We ran PBEsol on HSE06 geometries on a defect pair of a silicon monovacancy and a tin atom occupying a germanium lattice site (V(Si)–Sn(Ge)) in zinc-blende SiGe (F-43m, #216) (an ordered alloy, charge +1, spin 1/2, about Cs symmetry, nucleus: Ge with 3 Si at 2.40 to 2.43 Å, with the most spin) (remark: sensitive to the k-mesh; the isotropic part lacks core polarization) and found that its a_iso(⁷³Ge) is -85.7 MHz and its ⁷³Ge dipolar hyperfine constant T (A∥ = a_iso + 2T) is -9.23 MHz.
We ran r2SCAN on HSE06 geometries on a cobalt substitutional (Co(Ge)) in diamond-cubic Ge (Fd-3m, #227) (at the measured lattice, charge 0, spin 1/2, about C3v symmetry, nucleus: Ge with 4 Ge at 2.44 to 2.45 Å, 4.01 Å from the atom with the most spin, mean of 3 alike) (remark: may be spin-contaminated; the isotropic part lacks core polarization) and found that its a_iso(⁷³Ge) is -16.2 MHz and its ⁷³Ge dipolar hyperfine constant T (A∥ = a_iso + 2T) is -1.09 MHz.
We ran DFT-HSE06 on a defect pair of a germanium monovacancy and an antimony atom occupying a germanium lattice site (V(Ge)–Sb(Ge)) in rutile GeO2 (P4_2/mnm, #136) (charge -2, spin 1/2, about C1 symmetry, nucleus: Ge with 6 O at 1.87 to 1.94 Å, 3.27 Å from the atom with the most spin) (remark: the isotropic part lacks core polarization) and found that its a_iso(⁷³Ge) is 1.43 MHz and its ⁷³Ge dipolar hyperfine constant T (A∥ = a_iso + 2T) is -0.08 MHz.
We ran DFT-HSE06 on a defect pair of interstitial oxygen and a germanium atom occupying a lanthanum lattice site (O(i)–Ge(La)) in A-type La2O3 (charge +2, spin 1/2, about C1 symmetry, nucleus: Ge with 4 O at 1.76 to 1.81 Å, part of the defect, 2.79 Å from the atom with the most spin) (remark: the isotropic part lacks core polarization) and found that its a_iso(⁷³Ge) is 1.56 MHz and its ⁷³Ge dipolar hyperfine constant T (A∥ = a_iso + 2T) is -0.03 MHz.